Computed values

bare TiN(100) surface, reaction MoCl5 → MoCl4* + Cl* at a full inhibitor layer of CF3C2H4SH (bound by CF3C2H4SH → C3H4SF3* + ½ H2; 5.6 per nm²), less one molecule per cell,, supercell area of 1.78 nm²
functional: r²SCAN+rVV10
remark: not checked against measurements
ETS − E(separated reactants): 0.39 eV
ΔETS = ETS(with inhibitor) − ETS(without inhibitor), best site on each surface: 6.02 eV

a-HfO₂ (6.7 OH/nm²), H2O adsorbed on a full inhibitor layer of trimethoxy(phenyl)silane (bound by SiPh(OMe)3 + H* → SiC8H11O2* + CH4O; 2.5 per nm²), supercell area of 1.19 nm²
functional: transition-state theory on rev-vdW-DF2//r²SCAN+rVV10
remark: r2SCAN+rVV10 missed its lab check on layers' densities and losses; one patch of a glass that a learned potential made
molecular desorption activation energy from the local Arrhenius slope at 250 °C: 0.48 eV
lg(k_des/s⁻¹), molecular desorption, T = 150 °C: 10.8
lg(k_des/s⁻¹), molecular desorption, T = 250 °C: 11.9
lg(k_des/s⁻¹), molecular desorption, T = 350 °C: 12.6
lg(k_des/s⁻¹), molecular desorption, T = 450 °C: 13.1

a-SiO₂ (4.1 OH/nm²), reaction Mo(CO)6 → Mo(CO)5* + CO at a full inhibitor layer of octylphosphonic acid (bound by OctPO3H2 + OH* → PC8H18O3* + H2O; 4.1 per nm²), less one molecule per cell,, supercell area of 1.45 nm²
functional: optB88-vdW//r²SCAN+rVV10
remark: not checked against measurements; one patch of a glass that a learned potential made; the reference layer relaxed to a lower form; the slab has a lower form
E(adsorbed products) − E(separated reactants): 0.69 eV